{"compound": "Mg3 Se2 Te1", "space_group": "Cc, No. 9", "system": "magnesium monovacancy, at (0.03, 0.41, 0.02), Wyckoff 4a", "method": "r2SCAN+rVV10 with HSE06 band edges", "E_ZPL (hole capture, initial charge -2) [eV]": 1.79, "Franck–Condon relaxation energy on hole trapping by the -2 charge state [eV]": 0.36, "mean phonon energy Eph for capture of a hole by the -2 charge state [meV]": 28, "lower limit on the Huang–Rhys factor for hole capture by a center of charge -2": 13.2, "classical activation energy for non-radiative capture of a hole by the defect with charge -2 [eV]": 1.40, "free-to-bound emission peak (radiative hole capture, initial q = -2) [eV]": 1.43}